## free-standing (100) slab of cubic (Fm-3m) HfO2 with 4 cation layers, without adsorbed species
r²SCAN+rVV10 results
remark: not checked against measurements; the film left that phase as it relaxed, and what it became depends on the search
average Bader charge per cation in cation layer 1 from each surface, both sides averaged: 2.58 e
average Bader charge per cation in cation layer 2 from each surface, both sides averaged: 2.64 e

## a free-standing (-111) film of 4 cation layers cut from monoclinic (P21/c) Hf0.5Zr0.5O2, Hf and Zr in alternate planes, bare
r²SCAN+rVV10 results
remark: not checked against measurements
average Bader charge per cation in cation layer 1 from each surface, both sides averaged: 2.63 e
average Bader charge per cation in cation layer 2 from each surface, both sides averaged: 2.67 e

## Pca2_1 ZrO2 (111) slab in vacuum (5 cation layers), c as the polar axis, biaxial strain of -1.5%, OH⁻/H⁺ adsorbed on the positive/negative polar surfaces, 1 each per 44 Å²
r²SCAN+rVV10 results
remark: not checked against measurements
mean QTAIM charge of the cations in cation plane 1 from the surface at the positive end of the polarization: 2.65 e
mean QTAIM charge of the cations in cation plane 2 from the surface at the positive end of the polarization: 2.68 e
mean QTAIM charge of the cations in cation plane 3 from the surface at the positive end of the polarization: 2.68 e
mean QTAIM charge of the cations in cation plane 4 from the surface at the positive end of the polarization: 2.68 e
mean QTAIM charge of the cations in cation plane 5 from the surface at the positive end of the polarization: 2.65 e